Computed values

According to r²SCAN, SnPtCaNa (No. 216) has a magnetic moment of 0.00 μB per atom. At the HSE06+D3 level, Al$_2$CuTe$_3$Cl (No. 8) shows a magnetic moment of 0.00 μB per atom. According to GGA-PBE, BaYPb (Pnma) has a magnetic moment of 0.32 μB per atom. According to r2SCAN+rVV10, OsTeS (No. 198) has a magnetic moment of 0.00 μB per atom.